Calculated properties

r²SCAN gives a randomly substituted solid solution of Ta$_{2.25}$Nb$_{0.75}$B$_2$ (P4/mbm) a ΔH$_{mix}$ of -0.1 meV per atom, a symmetric Margules parameter W of -0.001 eV per shared site, a calculated density of 13.14 g/cc and a volume expansion relative to Vegard's rule of 0.0 %. r2SCAN with HSE06 band edges predicts that a Cu interstitial (Cu$_{i}$) in rutile MgF$_2$ has a (3+/2+) level relative to the valence band maximum of 0.13 eV, a (3+/2+) level's depth below the conduction band minimum of 9.34 eV, a (2+/+) level relative to the valence band maximum of 3.37 eV, a (2+/+) level's depth below the conduction band minimum of 6.10 eV, a (+/0) level relative to the valence band maximum of 7.70 eV and a (+/0) level's depth below the conduction band minimum of 1.77 eV.